| Formula | Symmetry | System | Theory | Result |
|---|---|---|---|---|
| trigonal ordered InP0.5As0.25Sb0.25 | P3m1, trigonal | -3% biaxial strain in the (0001) plane | DFT (PBEsol) | volume per atom 27.1 Å³/atom |
| cubic In4TeN3 | Pm-3m, cubic | - | DFT (PBEsol) | incompressibility 99 GPa |